Simulation summary

compound	case	method	product-state length of the new C-Zr bond [Å]
β-ZrF4(100)	ligand transfer F* + AlCl(CH3)2 → CH3* + AlFCl(CH3), which hands CH3 to a top Zr atom (originally bonded to 6 F), 1.54 nm² cell	r2SCAN+rVV10	2.17